Q: What does HSE06 on r2SCAN geometries give for an O atom (bonded to 3 Ga; to 4 Ga without the defect; 2.28 Å from the defect) at an O vacancy (charge 0; the missing O was bonded to 3 Ga; nearest metals Ga at 1.5 Å, Ga at 1.9 Å, Ga at 2.5 Å, Ga at 3.1 Å and Ga at 3.5 Å) in amorphous Ga-Zn oxide (Ga:Zn = 5:1) (remark: such values missed their lab check; a learned potential made the glass)?
A: The ¹⁷O C_Q is 5.17 MHz.

Task: estimate the ωB97M-V//r2SCAN+rVV10 result for the reaction Hf(HCOO)* + 3 F* → Hf vacancy + HfF3(HCOO)(g) at a top Hf atom (originally bonded to already come out onto the surface, 6.3 Å from its site, and has 6 F) on fluorinated m-HfO₂(-111) with 18.3 F/nm² (in a rebuilt form of the surface, 1.31 nm² cell) (remark: not checked against measurements; the surface has many rebuilt forms, and lower ones may exist; the surface is metastable, as it has a lower form).
Answer: energy to desorb the etch product 3.21 eV

Task: estimate the r2SCAN+rVV10//rev-vdW-DF2 result for CH₃NC(CH₃)O* + O* → CH₃NC(CH₂)O* + OH* on Ru(10-11) (remark: not checked against measurements).
Answer: reaction energy at infinite separation of the adsorbed species 0.29 eV

Task: estimate the optB88-vdW on rev-vdW-DF2 geometries result for an ordered monolayer of the amine C4H11N (R-NH2 → RNH2*, R = butyl) on (100) face of bare copper (remark: this kind of calculation missed its lab check; at one density or more, not every molecule is bonded to the surface).
Answer: energetically most favorable coverage on a per-molecule basis (out of 3.94, 4.51 and 5.26) 3.94 molecules/nm²